First-principles data

NiCo2Ru3 [P4/mmm]
functional: PW91
net magnetic moment μ: 0.59 μB per atom

CrSr3N3 [P6_3/m]
functional: PBE
volume: 19.9 Å3/atom

GaInPSb [Pmm2], (010) in-plane biaxial strain of +1.6%
functional: PET-MAD-S 1.6 (machine-learned potential)
volume: 27.7 Å3/atom

TaP [P-6m2], +2.4% biaxial strain in the (0001) plane
functional: PBE
lowest optical phonon frequency at Γ (imaginary shown as negative): 320.6 cm⁻¹

GaInN2 [P4/mmm], at the lattice parameters of InScN2
functional: PBEsol
elastic constant C44: 131.5 GPa

PtSn2ZrSe8 [C2/m]
functional: r²SCAN
calculated density: 6.099 g cm⁻³
avg. NN distance r_NN: 2.602 angstrom
cell length a: 13.13 angstrom
cell parameter along the b axis: 7.734 angstrom
unit-cell edge length c: 7.470 angstrom
conventional unit cell angle β: 124.0 °

SnCdSb2 [R3m], +1.5% strain along the [1-100] axis, no transverse cell relaxation
functional: PBEsol
average DOS within approximately ±0.2 eV of the Fermi level: 0.222 states/eV per atom
average Fermi velocity: 4.478 10⁵ m/s
E(ε) − E(0): 1.649 meV/atom
stress along the uniaxial loading direction (positive for tension): 0.970 GPa

GaInPAs [R3m]
functional: MACE-MPA-0 (machine-learned potential)
volume: 25.2 Å3/atom

In2ScN3 [Cmc2_1], +1% strain applied along the [001] axis
functional: PBEsol
volume: 15.3 Å3/atom

NbVN2 [P-6m2]
functional: PBEsol
calculated density: 7.463 g cm⁻³
avg. NN distance r_NN: 2.109 angstrom
cell length a: 2.837 angstrom
unit-cell edge length c: 5.486 angstrom
V-site bond length averaged over the 6 nearest neighbours: 2.080 angstrom

BiSb [R3m], +4.5% biaxial strain in the (11-20) plane
functional: PBE
E(ε) − E(0): 23.39 meV/atom
direction-averaged in-plane stress σ_ip (positive for tension): 2.244 GPa

Hg2Zn4SeSTe4 [C2]
functional: Stillinger-Weber (force field)
volume: 27.6 Å3/atom